Simulation summary

AlPt2Ti [Fm-3m, #225]
functional: TM
density of states within about 0.2 eV of the Fermi energy: 0.812 states/eV per atom
average band velocity magnitude at E_F: 3.880 10⁵ m/s

Fe2InGa3Se8 [C2], spins alternating (001) planes
functional: HSE06 hybrid DFT
magnetic moment per atom: 0.00 μB/atom

Hf3Nb2Pt [Cmmm]
functional: r2SCAN meta-GGA
ΔH_f: -0.36 eV/atom

C3H9ClSi [P2_1/m, #11]
functional: r²SCAN+D3(BJ)
remark: doubtful
m_h* (harmonic average over directions): 2.037 m_e

O4SiSn [P312, #149], P312 order with 12% unlike pairs
functional: HSE06 hybrid DFT
computed E_g: 3.95 eV

AlAu [P2_13, #198]
functional: r2SCAN meta-GGA
remark: doubtful: the cell is unstable against strain in DFT
elastic constant C11: 46.61 GPa
elastic constant C12: 148.5 GPa
elastic constant C44: 20.42 GPa

AlCoSc2 [P4/mmm, #123]
functional: MGGAC
density of states within about 0.2 eV of the Fermi energy: 0.423 states/eV per atom
average band velocity magnitude at E_F: 4.531 10⁵ m/s
electron spin polarization in an energy window around E_F: 12.12 %
largest atomic spin magnetic moment: 1.443 μ_B

Cd3Hg3S3Se2Te [Cm, #8]
functional: DFT (PBEsol)
ΔH_f: -0.37 eV/atom